We ran scalar-relativistic ωB97M-V on an isolated pair of neutral Zr and Ba atoms (lowest electronic state found, relative to the separate atoms) (remark: not checked against measurements) and found that its interaction energy at a separation of 1.4 Å is 59.20 eV, its interaction energy at a separation of 1.5 Å is 39.97 eV, its interaction energy at a separation of 1.6 Å is 26.94 eV, its interaction energy at a separation of 1.8 Å is 11.90 eV, its interaction energy at a separation of 2 Å is 4.621 eV and its interaction energy at a separation of 2.2 Å is 1.345 eV.

We ran scalar-relativistic ωB97M-V on the isolated neutral Al–Y diatomic system (lowest-energy electronic solution found, vs. two non-interacting atoms) (remark: not checked against measurements) and found that its interaction energy at a separation of 0.2 Å is 9531.7 eV, its interaction energy at a separation of 0.25 Å is 5896.0 eV, its interaction energy at a separation of 0.3 Å is 3839.6 eV, its interaction energy at a separation of 0.35 Å is 2631.4 eV, its interaction energy at a separation of 0.4 Å is 1887.2 eV and its interaction energy at a separation of 0.45 Å is 1397.7 eV.

When the isolated neutral V–Cd diatomic system (lowest-energy electronic solution found, vs. two non-interacting atoms) is calculated with scalar-relativistic MP2 (remark: not checked against measurements), the interaction energy at a separation of 0.7 Å is 576.6 eV, the interaction energy at a separation of 0.8 Å is 342.6 eV, the interaction energy at a separation of 0.9 Å is 213.8 eV, the interaction energy at a separation of 1 Å is 138.1 eV, the interaction energy at a separation of 1.1 Å is 91.16 eV and the interaction energy at a separation of 1.2 Å is 61.29 eV.

When an isolated pair of neutral Na and Y atoms (lowest electronic state found, relative to the separate atoms) is calculated with scalar-relativistic MP2 (remark: not checked against measurements), the interaction energy at a separation of 0.7 Å is 299.6 eV, the interaction energy at a separation of 0.8 Å is 185.2 eV, the interaction energy at a separation of 0.9 Å is 121.5 eV, the interaction energy at a separation of 1 Å is 83.39 eV, the interaction energy at a separation of 1.1 Å is 58.44 eV and the interaction energy at a separation of 1.2 Å is 41.16 eV.

When the isolated neutral P–In diatomic system (lowest-energy electronic solution found, vs. two non-interacting atoms) is calculated with scalar-relativistic LDA (remark: not checked against measurements), the interaction energy at a separation of 0.25 Å is 7857.4 eV, the interaction energy at a separation of 0.3 Å is 5231.2 eV, the interaction energy at a separation of 0.35 Å is 3627.0 eV, the interaction energy at a separation of 0.4 Å is 2545.4 eV, the interaction energy at a separation of 0.45 Å is 1830.7 eV and the interaction energy at a separation of 0.5 Å is 1351.0 eV.

We ran scalar-relativistic MP2 on an isolated pair of neutral Al and Te atoms (lowest electronic state found, relative to the separate atoms) (remark: not checked against measurements; less sure, as one determinant describes the pair poorly) and found that its interaction energy at a separation of 0.5 Å is 1278.7 eV.

We ran scalar-relativistic MP2 on the isolated neutral B–Tc diatomic system (lowest-energy electronic solution found, vs. two non-interacting atoms) (remark: not checked against measurements) and found that its interaction energy at a separation of 0.125 Å is 9915.8 eV, its interaction energy at a separation of 0.15 Å is 7165.9 eV, its interaction energy at a separation of 0.2 Å is 4204.2 eV, its interaction energy at a separation of 0.25 Å is 2722.0 eV, its interaction energy at a separation of 0.3 Å is 1816.1 eV and its interaction energy at a separation of 0.35 Å is 1238.9 eV.

When the isolated neutral Ar–Zn diatomic system (lowest-energy electronic solution found, vs. two non-interacting atoms) is calculated with scalar-relativistic MP2 (remark: not checked against measurements), the interaction energy at a separation of 3 Å is 0.113 eV, the interaction energy at a separation of 3.25 Å is 0.034 eV and the interaction energy at a separation of 3.5 Å is -0.001 eV.

When the isolated neutral Mn–Ga diatomic system (lowest-energy electronic solution found, vs. two non-interacting atoms) is calculated with scalar-relativistic r2SCAN (remark: not checked against measurements), the interaction energy at a separation of 0.25 Å is 8255.5 eV, the interaction energy at a separation of 0.3 Å is 5352.9 eV, the interaction energy at a separation of 0.35 Å is 3673.3 eV, the interaction energy at a separation of 0.4 Å is 2549.4 eV, the interaction energy at a separation of 0.45 Å is 1753.0 eV and the interaction energy at a separation of 0.5 Å is 1235.0 eV.

We ran scalar-relativistic ωB97M-V on the isolated neutral P–Tl diatomic system (lowest-energy electronic solution found, vs. two non-interacting atoms) (remark: not checked against measurements) and found that its interaction energy at a separation of 0.25 Å is 11219.4 eV, its interaction energy at a separation of 0.3 Å is 7200.2 eV, its interaction energy at a separation of 0.35 Å is 4860.7 eV, its interaction energy at a separation of 0.4 Å is 3390.6 eV, its interaction energy at a separation of 0.45 Å is 2414.9 eV and its interaction energy at a separation of 0.5 Å is 1756.9 eV.

We ran scalar-relativistic MP2 on the isolated neutral Mn–W diatomic system (lowest-energy electronic solution found, vs. two non-interacting atoms) (remark: not checked against measurements; lacks spin-orbit coupling, which matters here) and found that its interaction energy at a separation of 1 Å is 116.9 eV, its interaction energy at a separation of 1.1 Å is 64.42 eV and its interaction energy at a separation of 2 Å is 0.550 eV.

We ran scalar-relativistic r2SCAN on the isolated neutral H–Ir diatomic system (lowest-energy electronic solution found, vs. two non-interacting atoms) (remark: not checked against measurements; lacks spin-orbit coupling, which matters here) and found that its interaction energy at a separation of 0.45 Å is 180.0 eV, its interaction energy at a separation of 0.5 Å is 131.2 eV, its interaction energy at a separation of 0.6 Å is 71.42 eV, its interaction energy at a separation of 0.7 Å is 39.54 eV, its interaction energy at a separation of 0.8 Å is 21.65 eV and its interaction energy at a separation of 0.9 Å is 11.19 eV.

We ran scalar-relativistic ωB97M-V on the isolated neutral Al–Kr diatomic system (lowest-energy electronic solution found, vs. two non-interacting atoms) (remark: not checked against measurements) and found that its interaction energy at a separation of 3 Å is 0.088 eV and its interaction energy at a separation of 3.25 Å is 0.011 eV.

We ran scalar-relativistic r2SCAN on the isolated neutral Ge–Mo diatomic system (lowest-energy electronic solution found, vs. two non-interacting atoms) (remark: not checked against measurements) and found that its interaction energy at a separation of 0.3 Å is 8508.6 eV, its interaction energy at a separation of 0.35 Å is 5724.0 eV, its interaction energy at a separation of 0.4 Å is 3959.1 eV, its interaction energy at a separation of 0.45 Å is 2845.9 eV, its interaction energy at a separation of 0.5 Å is 2098.1 eV and its interaction energy at a separation of 0.6 Å is 1104.7 eV.

We ran scalar-relativistic PBE0 on the isolated neutral Ne–Co diatomic system (lowest-energy electronic solution found, vs. two non-interacting atoms) (remark: not checked against measurements) and found that its interaction energy at a separation of 0.45 Å is 729.6 eV, its interaction energy at a separation of 0.5 Å is 523.3 eV, its interaction energy at a separation of 0.6 Å is 289.5 eV, its interaction energy at a separation of 0.7 Å is 173.5 eV, its interaction energy at a separation of 0.8 Å is 108.9 eV and its interaction energy at a separation of 0.9 Å is 68.56 eV.

When the isolated neutral Hg–Bi diatomic system (lowest-energy electronic solution found, vs. two non-interacting atoms) is calculated with scalar-relativistic CCSD(T) (remark: not checked against measurements; lacks spin-orbit coupling, which matters here), the interaction energy at a separation of 1.2 Å is 181.3 eV, the interaction energy at a separation of 1.3 Å is 119.0 eV, the interaction energy at a separation of 1.4 Å is 77.68 eV, the interaction energy at a separation of 1.5 Å is 50.93 eV, the interaction energy at a separation of 1.6 Å is 33.48 eV and the interaction energy at a separation of 1.8 Å is 14.50 eV.

We ran scalar-relativistic CCSD(T) on the isolated neutral Cr–La diatomic system (lowest-energy electronic solution found, vs. two non-interacting atoms) (remark: not checked against measurements) and found that its interaction energy at a separation of 0.9 Å is 240.7 eV, its interaction energy at a separation of 1 Å is 146.9 eV, its interaction energy at a separation of 1.1 Å is 91.80 eV, its interaction energy at a separation of 1.2 Å is 58.18 eV, its interaction energy at a separation of 1.3 Å is 36.15 eV and its interaction energy at a separation of 1.4 Å is 22.27 eV.

We ran scalar-relativistic CCSD(T) on the isolated neutral C–W diatomic system (lowest-energy electronic solution found, vs. two non-interacting atoms) (remark: not checked against measurements; lacks spin-orbit coupling, which matters here) and found that its interaction energy at a separation of 1.4 Å is -1.540 eV and its interaction energy at a separation of 1.5 Å is -3.797 eV.

We ran scalar-relativistic MP2 on the isolated neutral C–Cr diatomic system (lowest-energy electronic solution found, vs. two non-interacting atoms) (remark: not checked against measurements) and found that its interaction energy at a separation of 0.35 Å is 869.1 eV, its interaction energy at a separation of 0.4 Å is 625.0 eV, its interaction energy at a separation of 0.45 Å is 461.2 eV, its interaction energy at a separation of 0.5 Å is 342.3 eV, its interaction energy at a separation of 0.6 Å is 186.0 eV and its interaction energy at a separation of 0.7 Å is 101.3 eV.

We ran scalar-relativistic r2SCAN on the isolated neutral Zr–Xe diatomic system (lowest-energy electronic solution found, vs. two non-interacting atoms) (remark: not checked against measurements; r2SCAN's free Zr atom has a configuration that isn't the lowest in CCSD(T)) and found that its interaction energy at a separation of 1.1 Å is 189.2 eV, its interaction energy at a separation of 1.2 Å is 131.6 eV, its interaction energy at a separation of 1.3 Å is 92.75 eV, its interaction energy at a separation of 1.4 Å is 65.30 eV, its interaction energy at a separation of 1.5 Å is 45.65 eV and its interaction energy at a separation of 1.6 Å is 32.05 eV.

When the isolated neutral Cl–Bi diatomic system (lowest-energy electronic solution found, vs. two non-interacting atoms) is calculated with scalar-relativistic ωB97M-V (remark: not checked against measurements), the interaction energy at a separation of 0.3 Å is 8231.9 eV, the interaction energy at a separation of 0.35 Å is 5567.4 eV, the interaction energy at a separation of 0.4 Å is 3876.6 eV, the interaction energy at a separation of 0.45 Å is 2766.1 eV, the interaction energy at a separation of 0.5 Å is 2025.7 eV and the interaction energy at a separation of 0.6 Å is 1163.5 eV.

We ran scalar-relativistic ωB97M-V on the isolated neutral Rh–Bi diatomic system (lowest-energy electronic solution found, vs. two non-interacting atoms) (remark: not checked against measurements) and found that its interaction energy at a separation of 0.4 Å is 8314.3 eV, its interaction energy at a separation of 0.45 Å is 5814.8 eV, its interaction energy at a separation of 0.5 Å is 4200.6 eV, its interaction energy at a separation of 0.6 Å is 2351.4 eV, its interaction energy at a separation of 0.7 Å is 1364.5 eV and its interaction energy at a separation of 0.8 Å is 810.1 eV.

When the isolated neutral Tl–Pb diatomic system (lowest-energy electronic solution found, vs. two non-interacting atoms) is calculated with scalar-relativistic ωB97M-V (remark: not checked against measurements), the interaction energy at a separation of 0.45 Å is 8525.6 eV, the interaction energy at a separation of 0.5 Å is 5975.8 eV, the interaction energy at a separation of 0.6 Å is 3200.9 eV, the interaction energy at a separation of 0.7 Å is 1841.2 eV, the interaction energy at a separation of 0.8 Å is 1100.0 eV and the interaction energy at a separation of 0.9 Å is 679.0 eV.

We ran scalar-relativistic LDA on the isolated neutral Ni–Tc diatomic system (lowest-energy electronic solution found, vs. two non-interacting atoms) (remark: not checked against measurements) and found that its interaction energy at a separation of 0.7 Å is 541.2 eV, its interaction energy at a separation of 0.8 Å is 304.3 eV, its interaction energy at a separation of 0.9 Å is 177.7 eV, its interaction energy at a separation of 1 Å is 105.2 eV, its interaction energy at a separation of 1.1 Å is 61.82 eV and its interaction energy at a separation of 1.2 Å is 35.50 eV.